First-principles data

Formula	Space group	Theory	Calculated energy band gap [eV]
rhombohedral NaScSe2	R-3m, no. 166	HSE06	2.21
monoclinic BaCa2MgCd5AsP5	Cm, no. 8	HSE06	1.54